Formula, Symmetry, Functional, Result
Sr2RhAs, Amm2, r2SCAN+rVV10, calculated bandgap energy 0.00 eV
Ba3InO9Rh2, P6_3/mmc, DFT-r2SCAN, "bandgap pressure coefficient α_P 2.7 meV/GPa; calculated volumetric deformation potential of the energy gap -0.34 eV; normalized volume derivative of the magnetic moment, (V/M)(dM/dV) 0.17; B 127 GPa"
CeCl3·7H2O, P-1, r2SCAN+rVV10, nearest-neighbour O–H distance 0.97 Å; nearest-neighbour H–Cl distance 2.04 Å; nearest-neighbour Ce–O distance 2.50 Å
NiP3Ru4, P6_3mc, DFT-r2SCAN, K_0 242 GPa
B2LaRh3, P6/mmm, DFT-r2SCAN, average Bader charge of La 1.49 e; average Bader charge of Rh -0.41 e; average Bader charge of B -0.14 e
RbNaLiBr3, C2/m, r2SCAN+rVV10 shifted to the HSE06 gap, long-wavelength refractive index 1.66; high-frequency dielectric constant 2.74; refractive index n (λ = 589 nm) 1.68; optical anisotropy Δn in the long-wavelength limit 0.014; 589 nm birefringence 0.015; Abbe's number 38
C15 CaAl2, Fd-3m, DFT-r2SCAN, Drude plasma frequency 6.03 eV; RMS Fermi velocity 8.44 ×10⁵ m/s; product of resistivity and mean free path 11.7 ×10⁻¹⁶ Ω m²
SrIrAl5, P4/mmm, DFT-r2SCAN, interband ε_2 at 0.5 eV 31; interband ε_2 at 0.75 eV 29; interband ε_2 at 1 eV 26; interband ε_2 at 1.25 eV 27; interband ε_2 at 1.5 eV 24; interband ε_2 at 2 eV 22
Ca2CuSi3, Fmmm, DFT-r2SCAN, formation energy -0.57 eV/atom
Ra2ScAmO6, Fm-3m, DFT-HSE06, calculated direct band gap 2.90 eV
GeMnPu, P6_3/mmc, DFT-r2SCAN, unscreened Drude plasma energy 2.75 eV; lowest unscreened intraband plasma energy over electric-field directions 1.73 eV; lowest bulk plasmon energy 14.92 eV; solar absorptance of an opaque sample 48 %; visible light transmittance of a 10 nm film 23 %; spectral extent of optical hyperbolicity 0.02 eV
Al5Sc2Zr, I4/mmm, DFT-r2SCAN, unscreened Drude plasma energy 3.58 eV; lowest unscreened intraband plasma energy over electric-field directions 2.69 eV; lowest bulk plasmon energy 15.50 eV; plasmonic figure of merit −ε′/ε″ at 633 nm 0.00; solar absorptance of an opaque sample 43 %; visible light transmittance of a 10 nm film 18 %
AgMg2Pt, P4/mmm, DFT-r2SCAN, real dielectric function ε_1(633 nm) -14; absorptive part ε_2 of the complex permittivity for 633 nm light 9.4
Ag3ZrBr2Cl6, C2/m, r2SCAN+rVV10, position of the reflectivity dip 410 nm; reflectivity at the dip 12 %
GdTl, P4/mmm, DFT-r2SCAN, interband ε_2 averaged over 800–2500 nm 27
Pt3RhTe8, C2/m, r2SCAN+rVV10, interband ε_2 at 0.5 eV 21; interband ε_2 at 0.75 eV 33; interband ε_2 at 1 eV 38; interband ε_2 at 1.25 eV 32; interband ε_2 at 1.5 eV 32; interband ε_2 at 2 eV 27